Formula  Space group  Case  Method  Remark  Result
O in an interstitial site at the commensurate RuAl(110)/3C-SiC(111) interface with Si termination on the SiC side  -  one solute per 1.64 nm² of interface, lattice-matched at 13:20 surface cells with a 16.1° twist, mismatch strain of 0.8% and -1.3% taken up by SiC  GGA-PBEsol  not checked against measurements; an idealized interface, with no sites tried inside the SiC  ΔE_seg for the preferred segregation site, vs an interstitial site in bulk RuAl (<0 = bound) -2.41 eV
GeSi3  P-4m2  Ga on Ge's site, an ordered alloy, with the pure elements as reservoirs  rev-vdW-DF2 with HSE06 band edges  not checked against measurements  defect formation enthalpy with the Fermi energy at midgap 0.42 eV; ground-state defect charge for E_F − E_V = E_g/2 -1 e
freestanding (101)-oriented HfO2 thin film 8 cation layers thick, cut from the ferroelectric orthorhombic Pca2_1 phase  -  polar along c, each face carrying 5 H2O per 36 Å² surface cell  r²SCAN+rVV10  not checked against measurements; it may have no barrier to the lower form; only metastable  cation interlayer relaxation Δd_7,8 vs. bulk (counted from the P+ surface) 2.6 %
B_Si accompanied by added H near the interface of an a-SiO2 layer on a-InGaZnO4 (model #2)  -  3.0 Å from interface 1 on the amorphous SiO2 side  HSE06 hybrid DFT  one site in one model; shallow levels aren't counted  q for E_VBM ≤ E_F ≤ E_CBM in a-InGaZnO4 0.00 e
[Ru(C3H6NO2)(H2O)4]2+ in water  -  octahedral, doublet, ligand bound by 1 amine N and 1 carboxyl O; ligand, in any protonation state: L-alaninate  ωB97M-V/SMD//B3LYP-D4 with no outer waters  -  IAO partial charge of Ru 1.35 e; intrinsic atomic orbital charge on the L-alaninate ligand -0.25 e; mean IAO charge of the aqua ligands 0.22 e; maximum hydrogen IAO charge 0.455 e; Ru atomic spin density 0.91
reaction Rh(C2H4)2(Cp)* → Rh(C2H4)(Cp)* + C2H4* on Rh(111) precovered with 3.8 NH per nm²  -  surface cell area 1.57 nm²  harmonic transition-state theory on r²SCAN+rVV10//rev-vdW-DF2  the same calculation in rev-vdW-DF2 missed its lab check on clean surfaces' barriers; only an estimate, as no saddle converged; the slab's lower magnetic state isn't used; may be too fast, as any rise to the separated fragments isn't counted  log10 of the rate constant of the forward reaction in s⁻¹ at 200 °C 2.5; log10 of the rate constant of the forward reaction in s⁻¹ at 300 °C 4.7; log10 of the rate constant of the forward reaction in s⁻¹ at 400 °C 6.3
amorphous InGaZnO4  -  Zn atom (bonded to 4 O; 2.60 Å from the defect) at interstitial H (charge -1; as a hydroxyl; nearest metals Ga at 2.6 Å, Zn at 2.6 Å, Zn at 2.7 Å, In at 3.0 Å and Ga at 3.2 Å)  r2SCAN meta-GGA  not checked against measurements; a learned potential made the glass; it may ionize in a larger cell; metals trap two of the electrons, and in HSE06 such forms are almost never as stable as charge +1; includes a lasting rearrangement of the glass; without the cell's charged background, about 0.2 eV higher per unit of positive charge; with the core hole its sign may differ  Zn 1s XPS binding energy shift (initial-state approximation) referenced to the mean of all Zn sites in the defect-free film -0.19 eV; initial-state chemical shift of the Zn 1s XPS binding energy from the same atom's defect-free value -0.09 eV
wurtzite GaN  P63mc  titanium interstitial, energetically preferred configuration in each charge state  DD-r²SCAN  not checked against measurements  algebraically smallest eigenvalue of P_ij, the elastic dipole tensor, in the +2 charge state with E_F at the valence-band edge (positive if the crystal expands) 10.5 eV; P_2 (principal elastic dipole components ordered P_1 ≤ P_2 ≤ P_3, positive = expansive), q = +2, E_F = E_VBM 22.7 eV; highest elastic dipole principal value for the defect with charge +2, Fermi level at the top of the valence band (expansion positive) 22.7 eV
SiCl3I* → SiCl2I* + Cl* on the Si-terminated TaSi2(10-12) surface  -  -  harmonic transition-state theory on r²SCAN+rVV10//rev-vdW-DF2  the same calculation in rev-vdW-DF2 missed its lab check on barriers  log10 of the rate constant of the forward reaction in s⁻¹ at 200 °C 7.2; log10 of the rate constant of the forward reaction in s⁻¹ at 300 °C 8.1; log10 of the rate constant of the forward reaction in s⁻¹ at 400 °C 8.7; log10 of the reverse rate coefficient in s⁻¹ per surface site at 300 °C, for unit coverages of the reacting species -3.5; common logarithm of the reaction probability per molecule striking the surface from the gas at 300 °C -4.7
HfS2 on GaS (antiparallel heterobilayer, AbbA BaC stacking)  -  stacking written from the bottom layer up, anion sites capitalized, lattice mismatch fully accommodated by strain  HSE06 on r²SCAN+rVV10 geometries  not checked against measurements  valence band edge vs. the vacuum level above the top surface (at 0.20 of the way along Γ→K) -6.656 eV; fraction of the VBM state localized on layer 1 from the bottom 89 %; fraction of the VBM state localized on layer 2 from the bottom 11 %; CBM energy at the M point referenced to the top-surface vacuum level -4.974 eV; share of the CBM partial charge density in layer 1 from the bottom 0.00 %; share of the CBM partial charge density in layer 2 from the bottom 100 %
atomic Al(ads) on the Al/Ru-terminated (110) plane of Os2Al3-type Ru2Al3  -  bulk-terminated surface  RPBE  the same calculation in r2SCAN missed its lab check on pure metals' adatoms; this ideal face wouldn't be stable in equilibrium; uses lower magnetic states in which it wasn't relaxed  migration energy E_m for motion along [-110] 0.99 eV
Ti-for-W substitution in amorphous WN  -  sample mean, one value per site  r2SCAN meta-GGA  not checked against measurements; a learned potential made the glass; some hops don't start from their lowest state; sites were chosen for an easy hop of the host's atom  binding energy to a neighboring W vacancy (positive = attractive) -0.14 eV; vacancy-mediated migration barrier into an adjacent W vacancy 0.55 eV; activation energy offset from tungsten self-diffusion by vacancy hopping (migration energy difference minus vacancy binding energy) -0.53 eV
cubic Cu  Fm-3m  substitutional Si-Si pair on Cu sites, supercell of 108 sites, pair distance 2.72 Å, ideal sites 2.53 Å apart, 4 shared host neighbours  r2SCAN meta-GGA  this method missed its lab check on indium's pairs in Cu and Ag  E_bind (> 0 attractive, < 0 repulsive) -0.221 eV
beta-Si3N4  P63/m  bismuth substituting for silicon, total spin moment of 1 μB in the 0 charge state and 0 μB in the -1 charge state, with a metastable structure in the -1 charge state  DD-r²SCAN  one charge is never the lowest (negative U)  acceptor ionization energy (0/-) 3.36 eV; (0/-) defect level below the bottom of the conduction band 3.59 eV
dissociative electron attachment to gas-phase CuCl producing Cu⁻ and Cl  -  -  r²SCAN-D4//ωB97X-D3(BJ)  not checked against measurements  E_th (thermochemical, 0 K) 2.52 eV
c-Si  -  iron interstitial, charge 0, spin 1, about Td symmetry, nucleus: Si with 4 Si at 2.36 Å, 5.94 Å from the atom with the most spin, mean of 12 alike  PBEsol on HSE06 geometries  the isotropic part lacks core polarization  Si-29 contact hyperfine constant 0.91 MHz; A_dip(²⁹Si) (A∥ = A_iso + 2A_dip) -0.18 MHz